Relaxed structures from a DFT study of these cases:
- rutile TiO2 with 1 Dy for Ti and 1 interstitial H in 16 formula units; lowest arrangement found, stress-free
- anatase TiO2 with 1 Dy for Ti and 1 interstitial H in 16 formula units; lowest arrangement found, stress-free

They can include metastable forms, forms that only their symmetry keeps from distorting, and reference structures, such as a clean host or a free molecule. Many lattices were held, and may come from another functional. Learned potentials proposed many of the starting structures, and made any amorphous part.

A crystal, started in the rutile structure (1 Dy, 1 H, 32 O and 15 Ti atoms), loosely relaxed in PBEsol with the lattice free:
49
Lattice="4.5566 4.6118 5.9702 4.546 4.6211 -5.9693 -4.6552 4.7203 -5.9775" pbc="T T T"
O 0.944 8.539 -10.437
O -1.409 7.947 -8.993
O 1.26 10.707 -8.638
Ti -2.296 7.012 -7.518
Ti 2.202 7.178 -7.44
O 0.873 8.442 -7.434
Ti 2.354 11.493 -7.372
O -1.39 7.956 -6.137
Ti 4.524 4.683 -5.984
O 3.185 7.92 -5.955
Ti -0.066 4.702 -5.931
O 1.405 6.138 -5.949
O 3.156 12.543 -5.908
O 0.96 3.778 -4.469
O -0.797 5.508 -4.454
O 3.791 5.609 -4.461
Ti 2.164 7.09 -4.498
O 0.84 8.416 -4.463
O 5.384 8.566 -4.455
O 3.594 10.258 -4.499
Ti 4.397 9.434 -3.084
O -1.332 3.266 -2.972
Ti 0.111 4.626 -2.996
Ti 4.506 4.7 -2.959
O 1.428 6.107 -2.985
O 3.193 7.933 -2.959
O 1.312 10.766 -3.016
O 5.898 10.806 -2.986
O -1.349 7.918 -2.783
O 0.958 3.803 -1.475
O 3.653 5.529 -1.466
O -0.856 5.562 -1.487
Ti 2.209 7.112 -1.496
O 0.896 8.423 -1.48
O 5.666 8.529 -1.478
H 6.455 9.135 -1.521
O 3.662 10.213 -1.467
O 1.353 1.378 -0.273
Ti 0.083 4.684 -0.026
Ti 4.469 4.668 0.005
O 1.383 6.161 0.024
O 3.248 7.883 -0.016
O 5.961 6.05 0.062
Dy 2.201 2.255 1.528
O 3.642 5.476 1.52
Ti 6.812 6.954 1.5
Ti 2.167 7.085 1.538
Ti 4.504 4.629 2.993
O 3.605 5.471 4.487

A crystal, started in the rutile structure (DyTi15HO32), loosely relaxed in PBEsol with the lattice free:
{"group": "Cm", "cell": {"a": 12.973, "b": 11.936, "c": 9.213, "beta": 134.05}, "sites": [["Dy", "2a", 0.1116, 0.5, 0.4924], ["H", "2a", 0.356, 0, 0.774], ["O", "2a", 0.2755, 0.5, 0.3051], ["O", "2a", 0.2863, 0, 0.7869], ["O", "2a", 0.287, 0, 0.3021], ["O", "2a", 0.289, 0.5, 0.8218], ["O", "2a", 0.4538, 0, 0.1635], ["O", "2a", 0.4625, 0.5, 0.691], ["O", "2a", 0.4685, 0, 0.6874], ["O", "2a", 0.4686, 0.5, 0.192], ["O", "4b", 0.0203, 0.3511, 0.5009], ["O", "4b", 0.0273, 0.1208, 0.5038], ["O", "4b", 0.0289, 0.3762, 0.9998], ["O", "4b", 0.0319, 0.1235, 0.0062], ["O", "4b", 0.2168, 0.1211, 0.488], ["O", "4b", 0.2178, 0.1245, 0.9873], ["O", "4b", 0.2214, 0.3588, 0.4919], ["O", "4b", 0.2225, 0.3749, 0.998], ["O", "4b", 0.2744, 0.2508, 0.2985], ["O", "4b", 0.2814, 0.2506, 0.8053], ["O", "4b", 0.467, 0.2503, 0.6936], ["O", "4b", 0.4689, 0.2507, 0.1895], ["Ti", "2a", 0.1052, 0, 0.4744], ["Ti", "2a", 0.1377, 0, 0.0171], ["Ti", "2a", 0.1432, 0.5, 0.0262], ["Ti", "4b", 0.1321, 0.2529, 0.0176], ["Ti", "4b", 0.1325, 0.2432, 0.5122], ["Ti", "4b", 0.3772, 0.3757, 0.9967], ["Ti", "4b", 0.3775, 0.3735, 0.5153], ["Ti", "4b", 0.3781, 0.1327, 0.0098], ["Ti", "4b", 0.3786, 0.127, 0.5083]]}

A crystal, started in the rutile structure (1 Dy, 1 H, 32 O and 15 Ti atoms), loosely relaxed in PBEsol with the lattice free:
49
Lattice="4.5511 4.6275 5.9732 4.5463 4.6276 -5.9697 -4.6299 4.7073 -5.9735" pbc="T T T"
O 0.746 8.505 -10.53
O -1.473 7.882 -9.053
Ti 0.008 9.305 -9.053
O 0.833 8.411 -7.553
Ti -2.414 6.959 -7.531
Ti 2.25 6.997 -7.468
O 1.277 10.708 -6.073
Ti -0.035 4.735 -6.001
O 1.328 6.078 -5.992
O -1.407 7.816 -6.02
O 3.173 7.865 -6
O 3.067 12.522 -6.023
Ti 0.097 9.193 -5.939
O 0.814 3.673 -4.568
O 5.497 8.428 -4.552
O -1.016 5.419 -4.539
O 3.612 5.517 -4.548
Ti 2.349 6.971 -4.538
O 0.902 8.381 -4.512
O 3.643 10.215 -4.544
O 1.329 6.096 -3.108
O -1.431 7.83 -3.065
O 3.182 7.868 -3.103
Ti -0.04 4.743 -2.99
O 5.857 6.048 -3.025
Ti 4.54 9.42 -3.032
O 5.881 10.702 -2.904
O -1.273 3.267 -2.742
O 3.454 5.376 -1.563
O -0.933 5.565 -1.554
Ti 2.156 7.14 -1.643
O 0.812 8.448 -1.552
O 5.496 8.398 -1.587
O 3.606 10.215 -1.577
O 1.025 3.815 -1.548
H 2.649 4.784 -1.522
Ti 6.711 7.005 -1.545
O 3.261 7.924 -0.401
O 1.303 6.11 -0.234
O 1.336 1.429 -0.07
Ti -0.004 4.796 -0.069
Ti 9.008 9.279 -0.045
Ti 2.217 2.428 1.396
O 3.734 5.343 1.416
Dy 2.441 7.09 1.406
Ti 6.791 7.01 1.469
Ti 4.493 4.595 2.946
O 5.915 6.024 2.927
O 3.611 5.473 4.408

A crystal, started in the rutile structure (1 Dy, 1 H, 32 O and 15 Ti atoms), relaxed in PBEsol with the lattice free:
49
Lattice="4.5511 4.6295 5.9655 4.5519 4.629 -5.9657 -4.6285 4.707 -5.9651" pbc="T T T"
O 0.859 8.403 -10.483
O -1.415 7.798 -8.959
O 1.297 10.712 -8.984
Ti -0.01 9.219 -8.898
O 0.894 8.367 -7.491
Ti 2.289 6.987 -7.441
Ti -0.126 4.752 -6.004
O 1.316 6.078 -6.037
O -1.427 7.82 -6.012
O 3.182 7.854 -6.033
O 1.304 10.714 -5.99
O 3.091 12.479 -5.998
Ti 4.529 4.623 -5.888
Ti -0.12 9.264 -5.924
Ti 2.196 7.052 -4.555
O 1.088 3.846 -4.5
H 1.885 4.448 -4.476
O 3.553 5.41 -4.503
O -0.968 5.567 -4.488
O 0.841 8.413 -4.498
O 5.496 8.372 -4.517
O 3.617 10.16 -4.507
Ti 2.244 11.405 -4.489
O 3.264 7.892 -3.297
O 1.284 6.065 -3.18
O -1.353 3.234 -2.972
O -1.483 7.881 -2.991
Ti 4.593 9.255 -2.985
O 5.891 10.686 -2.976
Ti -0.094 4.794 -2.947
Ti 2.225 2.392 -1.535
O 0.935 3.802 -1.521
O 3.728 5.354 -1.514
O -0.908 5.585 -1.496
Ti 6.814 6.99 -1.467
Dy 2.364 7.065 -1.509
O 5.381 8.322 -1.517
O 0.736 8.517 -1.513
O 3.54 10.059 -1.537
O 1.339 1.422 -0.018
Ti 0.08 4.681 0.007
O 1.317 6.048 0.157
O 3.311 7.895 0.279
O 3.621 5.47 1.448
Ti 2.205 2.249 1.488
Ti 2.285 6.957 1.565
O 5.892 6.049 2.953
Ti 4.473 4.612 3.062
O 3.587 5.524 4.451

A crystal, started in the rutile structure (1 Dy, 1 H, 32 O and 15 Ti atoms), relaxed in r2SCAN+rVV10 with the lattice free:
49
Lattice="4.5484 4.6231 5.9835 4.5487 4.6235 -5.984 -4.6224 4.698 -5.9838" pbc="T T T"
O 0.863 8.394 -10.511
O -1.409 7.791 -8.987
Ti -0.009 9.22 -8.953
O 1.305 10.701 -9.003
Ti 2.277 6.977 -7.47
O 0.899 8.357 -7.508
Ti -0.125 4.743 -6.031
O 1.318 6.066 -6.047
O -1.419 7.809 -6.024
O 3.182 7.842 -6.046
Ti -0.103 9.244 -5.965
O 1.309 10.697 -6.007
O 3.091 12.466 -6.01
Ti 4.524 4.62 -5.925
Ti 2.203 7.043 -4.567
O 1.073 3.828 -4.51
H 1.852 4.423 -4.481
O 3.574 5.416 -4.503
O -0.97 5.559 -4.502
Ti -2.408 6.945 -4.502
O 0.848 8.402 -4.505
O 5.494 8.36 -4.522
O 3.615 10.143 -4.516
Ti 2.251 11.389 -4.512
O 3.259 7.882 -3.289
O 1.282 6.047 -3.198
O -1.349 3.226 -2.978
Ti -0.1 4.781 -2.959
O -1.475 7.872 -2.996
Ti 4.59 9.238 -3.007
O 5.889 10.674 -2.981
Ti 2.237 2.377 -1.549
O 0.94 3.799 -1.522
O 3.73 5.344 -1.516
O -0.903 5.578 -1.499
Dy 2.343 7.036 -1.512
Ti 6.808 6.983 -1.481
O 5.379 8.315 -1.519
O 0.738 8.512 -1.516
O 3.537 10.057 -1.537
O 1.339 1.426 -0.015
Ti 0.078 4.658 -0.002
O 1.31 6.032 0.17
O 3.304 7.883 0.269
O 3.623 5.464 1.456
Ti 2.291 6.94 1.563
O 5.89 6.046 2.964
Ti 4.472 4.612 3.056
O 3.586 5.518 4.47

A crystal, started in the rutile structure (1 Dy, 1 H, 32 O and 15 Ti atoms), relaxed in LDA with the lattice free:
49
Lattice="4.4993 4.5966 5.9207 4.5008 4.5968 -5.9221 -4.5626 4.6612 -5.9209" pbc="T T T"
O 0.858 8.339 -10.403
O -1.377 7.71 -8.886
Ti -0.024 9.149 -8.868
Ti 2.286 6.958 -7.4
O 0.893 8.313 -7.424
Ti -0.088 4.718 -5.961
O 1.298 6.041 -5.99
O -1.389 7.727 -5.966
O 3.168 7.795 -5.978
O 3.065 12.368 -5.952
Ti 4.463 4.579 -5.893
Ti -0.102 9.172 -5.917
O 1.115 3.844 -4.452
O 3.469 5.34 -4.453
Ti -2.369 6.889 -4.452
Ti 2.181 6.982 -4.521
O 5.464 8.331 -4.485
O 3.586 10.083 -4.472
Ti 2.225 11.326 -4.462
H 1.936 4.433 -4.434
O -0.951 5.519 -4.446
O 0.837 8.344 -4.449
O 3.263 7.826 -3.302
O 1.275 6.043 -3.118
O 5.833 5.967 -2.994
O -1.456 7.802 -2.961
Ti 4.56 9.192 -2.98
O -1.319 3.206 -2.941
Ti -0.058 4.757 -2.925
O 5.82 10.62 -2.94
Ti 2.201 2.336 -1.525
O 0.936 3.768 -1.509
O 3.653 5.301 -1.502
O -0.91 5.529 -1.478
Ti 6.731 6.908 -1.469
Dy 2.401 7.073 -1.492
O 5.314 8.255 -1.497
O 0.733 8.445 -1.496
O 3.472 9.951 -1.522
O 1.298 1.411 -0.01
Ti 0.091 4.647 -0.006
O 5.84 5.965 -0.018
O 1.31 6.026 0.131
O 3.313 7.83 0.318
O 3.558 5.41 1.444
Ti 2.253 6.901 1.544
O 5.804 6.007 2.929
Ti 4.412 4.575 2.994
O 3.534 5.473 4.425
